{"compound": "CsMn2P2", "space_group": "I4/mmm", "system": "(001) biaxial strain, ε_∥ = +1.6%, ε_⊥ = 0", "method": "DFT (PBEsol)", "average nearest-neighbor distance [Å]": 2.531, "distance from manganese to the closest atom in its first coordination shell [Å]": 2.258, "d_max from Mn to its first coordination shell [Å]": 2.258}
{"compound": "indium(II) sulfide", "space_group": "Fm-3m", "system": "in the InSe lattice", "method": "DFT (PBE)", "average nearest-neighbor distance [Å]": 2.957, "mean distance d_avg of the 6 nearest atoms from the S site [Å]": 2.957}
{"compound": "HfSeS", "space_group": "P-3m1", "system": "+3% biaxial strain in the (0001) plane, other dimensions held", "method": "PBE+D3(BJ)", "average nearest-neighbor distance [Å]": 2.631, "distance from selenium to the closest atom in its first coordination shell [Å]": 2.682, "d_max from Se to its first coordination shell [Å]": 2.683}
{"compound": "GeO6Si2", "space_group": "C222", "system": "(001) biaxial strain, ε_∥ = +2.25%, ε_⊥ = 0", "method": "DFT (PBE)", "average nearest-neighbor distance [Å]": 1.652, "distance from germanium to the closest atom in its first coordination shell [Å]": 1.761, "d_max from Ge to its first coordination shell [Å]": 1.761}
{"compound": "ordered MgSe0.4Te0.6", "space_group": "C2/m", "system": "+3.38% [100]/[010] shear strain", "method": "DFT (PBE)", "average nearest-neighbor distance [Å]": 2.798, "distance from magnesium to the closest atom in its first coordination shell [Å]": 2.719, "d_max from Mg to its first coordination shell [Å]": 3.059}
{"compound": "Ga4PAs3", "space_group": "R3m", "system": "on the lattice of In4PAs3", "method": "DFT (r2SCAN)", "average nearest-neighbor distance [Å]": 2.601, "mean distance d_avg of the 4 nearest atoms from the Ga site [Å]": 2.624}
{"compound": "ordered Sc0.6Al0.4N", "space_group": "R-3m", "system": "+3% [1-100]/[0001] shear strain", "method": "DFT (PBEsol)", "average nearest-neighbor distance [Å]": 2.104, "distance from aluminum to the closest atom in its first coordination shell [Å]": 2.056, "d_max from Al to its first coordination shell [Å]": 2.117}
{"compound": "beta-tungsten diphosphide", "system": "+3.6% [010]/[001] shear strain", "method": "DFT (PBEsol)", "average nearest-neighbor distance [Å]": 2.262, "distance from tungsten to the closest atom in its first coordination shell [Å]": 2.450, "d_max from W to its first coordination shell [Å]": 2.515}